According to Hartree-Fock, MgSe (R3m) has a theoretical direct band gap of 9.822 eV. Experimentally, MgSe (zinc blende, F-43m) has a band gap of 4.05 eV (300 K).